DFT-r2SCAN predicts that Sc3PdAl3Ge2 (#189) has a shear elastic modulus of 71 GPa and an elastic modulus of 174 GPa.
DFT-r2SCAN gives Fe4Co8GaSi3 (#166) a shear elastic modulus of 119 GPa and an elastic modulus of 305 GPa.
r2SCAN+rVV10 predicts that In2SeS (#31) has a shear elastic modulus of 21 GPa and an elastic modulus of 51 GPa.
r2SCAN+rVV10 gives PbTiO4 (#85) a shear elastic modulus of 24 GPa and an elastic modulus of 66 GPa.
r2SCAN+U predicts that Fe2Te4O11 (#14) has a shear elastic modulus of 31 GPa and an elastic modulus of 73 GPa.
DFT-r2SCAN gives Ti3TaC2N2 (#166) a shear elastic modulus of 210 GPa and an elastic modulus of 508 GPa.
r2SCAN+rVV10 gives Mn2TeO6 (#136) a shear elastic modulus of 77 GPa and an elastic modulus of 203 GPa.
r2SCAN+rVV10 gives GdZnAlGe2 (P3m1) a shear elastic modulus of 46 GPa and an elastic modulus of 116 GPa.
DFT-r2SCAN gives ScRuSn (#139) a shear elastic modulus of 45 GPa and an elastic modulus of 116 GPa.
DFT-r2SCAN predicts that Ca2MnO4 (dicalcium manganate) (#142) has a shear elastic modulus of 85 GPa and an elastic modulus of 217 GPa.
r2SCAN+rVV10 predicts that 2H-molybdenum diselenide (#194) has a shear elastic modulus of 35 GPa and an elastic modulus of 85 GPa.
DFT-r2SCAN predicts that CsNb6S8 (#147) has a shear elastic modulus of 64 GPa and an elastic modulus of 157 GPa.
DFT-r2SCAN gives Sm8IrPd7Sb16 (#119) a shear elastic modulus of 32 GPa and an elastic modulus of 83 GPa.
DFT-PBEsol gives V5Ga2C3 (R-3m) a shear elastic modulus of 146 GPa and an elastic modulus of 355 GPa.
r2SCAN+U gives Fe11O12 (#2) a shear elastic modulus of 68 GPa and an elastic modulus of 180 GPa.
r2SCAN+rVV10 gives KPt2Te3 (#166) a shear elastic modulus of 16 GPa and an elastic modulus of 40 GPa.
DFT-r2SCAN predicts that Ca4Cu3Si (#25) has a shear elastic modulus of 23 GPa and an elastic modulus of 59 GPa.
r2SCAN+rVV10 gives Li5BaAg2 (#71) a shear elastic modulus of 9 GPa and an elastic modulus of 24 GPa.
DFT-r2SCAN predicts that Zr6Ni16Al7 (#225) has a shear elastic modulus of 84 GPa and an elastic modulus of 216 GPa.
DFT-r2SCAN gives V2InC (#194) a shear elastic modulus of 112 GPa and an elastic modulus of 274 GPa.
DFT-r2SCAN gives LiZn2Ga (#225) a shear elastic modulus of 18 GPa and an elastic modulus of 49 GPa.
DFT-r2SCAN predicts that Fe4CoSiB2 (#140) has a shear elastic modulus of 110 GPa and an elastic modulus of 281 GPa.
r2SCAN+rVV10 predicts that CdZn3Te4 (I-42m) has a shear elastic modulus of 21 GPa and an elastic modulus of 56 GPa.
DFT-r2SCAN predicts that SrNdCuS3 (Pnma) has a shear elastic modulus of 33 GPa and an elastic modulus of 82 GPa.